With LAK ΔSCF on r²SCAN geometries, we obtain for an In atom (with a share of the trapped electrons; neighbours O at 2.15, 2.21, 2.30 and 2.33 Å; nearest metal Zn at 2.58 Å; 1.74 Å from the defect) at an O vacancy (charge 0; the missing O was bonded to 2 In and 2 Zn; nearest metals In at 1.7 Å, Zn at 1.8 Å, In at 2.4 Å, Ga at 3.0 Å and Zn at 3.5 Å) in amorphous InGaZnO₄ (a-InGaZnO₄) (remark: not checked against measurements; a learned potential made the glass; includes a lasting rearrangement of the glass) an In 3d XPS binding energy shift vs. the mean over In atoms in the defect-free film of -0.74 eV.

With r²SCAN ΔSCF on HSE06 geometries, we obtain for an In atom (bonded to 5 O at 2.06 to 2.25 Å; 2.7 Å from the defect's centre; 0.3 Å into the amorphous InGaZnO4 from the interface) at an O vacancy with added H (charge +3; 0.4 Å into the amorphous InGaZnO4 from the interface) in a stack of amorphous SiO2 on amorphous InGaZnO4 (model 2) (remark: atoms' shifts narrowly missed their lab check; one small model of the interface; includes a wider rearrangement of the stack; atoms move off their sites; the passivant doesn't stay bonded at the defect; a final state kept from drawing electrons into an empty level) an In 3d chemical shift from the average binding energy in the bulk-like region of the amorphous InGaZnO₄ in the absence of the defect of 1.55 eV.

Calculations on an In atom (neighbours O at 2.08, 2.17, 2.24, 2.30 and 2.62 Å; H at 1.81 Å; nearest metal In at 3.21 Å; 1.81 Å from the defect) at an O vacancy holding one H (charge +1; as H on metal; the missing O was bonded to 4 In; nearest metals In at 2.0 Å, In at 2.5 Å, In at 2.6 Å, In at 3.0 Å and In at 3.7 Å) in amorphous In₂O₃ (a-In₂O₃) with LAK ΔSCF on r²SCAN geometries (remark: not checked against measurements; a learned potential made the glass; without the cell's charged background, about 0.2 eV higher per unit of positive charge) yield an In 3d XPS binding energy shift vs. the mean over In atoms in the defect-free film of 0.42 eV.

With HSE06 ΔSCF on r²SCAN geometries, we obtain for an In atom (neighbours O at 2.07, 2.10, 2.14, 2.18, 2.19 and 2.29 Å; nearest metal Ga at 3.06 Å) in amorphous phase of In-Ga-Zn-O with 3:1:1 cation stoichiometry (melt-quench model no. 1, without defects) (remark: not checked against measurements; a learned potential made the glass) an In 3d XPS binding energy shift vs. the mean over In atoms in the defect-free film of -0.37 eV.